When the hafnium silicide HfSi [Cmmm, no. 65] is calculated with LDA, the frequency of the lowest Γ-point optical mode (negative values denote imaginary frequencies) is 95.53 cm⁻¹.
We ran SevenNet-0 (machine-learned potential) on Be₃O₃SZn [Pm, no. 6] and found that its frequency of the lowest Γ-point optical mode (negative values denote imaginary frequencies) is 100.3 cm⁻¹.
We ran MACE-MPA-0 (machine-learned potential) on Li₂O₆SbTa [R3, no. 146] and found that its frequency of the lowest Γ-point optical mode (negative values denote imaginary frequencies) is 152.4 cm⁻¹.
We ran LDA on α-rhombohedral B and found that its frequency of the lowest Γ-point optical mode (negative values denote imaginary frequencies) is 498.4 cm⁻¹.
When the tin platinum sulfide Sn₃PtS₈ [R3̄m, no. 166] is calculated with PET-MAD-S 1.6 (machine-learned potential), the frequency of the lowest Γ-point optical mode (negative values denote imaginary frequencies) is 71.76 cm⁻¹.
We ran LDA on CdSSeZn [P3m1, no. 156] (uniaxial strain ∥ [0001]: +1.2%) and found that its frequency of the lowest Γ-point optical mode (negative values denote imaginary frequencies) is 45.60 cm⁻¹.
When SSeZn₂ [P3m1, no. 156] (P = 1 GPa) is calculated with r2SCAN+D3(BJ), the frequency of the lowest Γ-point optical mode (negative values denote imaginary frequencies) is 46.08 cm⁻¹.
We ran MACE-MPA-0 (machine-learned potential) on Hg₅S₃Se₂ [R3m, no. 160] and found that its frequency of the lowest Γ-point optical mode (negative values denote imaginary frequencies) is 16.82 cm⁻¹.
When the yttrium scandium gallium nitride Y₂Sc₄GaN₇ [R3m, no. 160] is calculated with PET-OMat-S (machine-learned potential), the frequency of the lowest Γ-point optical mode (negative values denote imaginary frequencies) is 61.85 cm⁻¹.
When an ultrathin sheet of SeTeW is calculated with SevenNet-l3i5 (machine-learned potential), the frequency of the lowest Γ-point optical mode (negative values denote imaginary frequencies) is 94.71 cm⁻¹.
When the scandium indium nitride ScInN₂ [R3̄m, no. 166] (uniaxial strain ∥ [0001]: +1.5%) is calculated with PBE, the frequency of the lowest Γ-point optical mode (negative values denote imaginary frequencies) is 117.2 cm⁻¹ and the average high-frequency dielectric constant is 9.335.
We ran PBE on the potassium copper lead nitride KCuPbN₂ [P4̄m2, no. 115] and found that its frequency of the lowest Γ-point optical mode (negative values denote imaginary frequencies) is -163.1 cm⁻¹.
We ran WC on In₃P₂Sb [I4̄m2, no. 119] ((110) plane strained biaxially by -0.5%) and found that its frequency of the lowest Γ-point optical mode (negative values denote imaginary frequencies) is 37.29 cm⁻¹.
We ran PET-MAD-S 1.6 (machine-learned potential) on the scandium indium aluminum nitride Sc₂InAl₂N₅ [R3̄m, no. 166] and found that its frequency of the lowest Γ-point optical mode (negative values denote imaginary frequencies) is 105.3 cm⁻¹.
We ran Stillinger-Weber (force field) on Hg₂S₂SeZn [P3m1, no. 156] (under uniaxial strain of -3% in the [11̄00] direction, other dimensions fixed) and found that its frequency of the lowest Γ-point optical mode (negative values denote imaginary frequencies) is 44.93 cm⁻¹.
When LiPtGa₂ intermetallic [Fm3̄m, no. 225] is calculated with PET-OMAD-S (machine-learned potential), the frequency of the lowest Γ-point optical mode (negative values denote imaginary frequencies) is 137.7 cm⁻¹.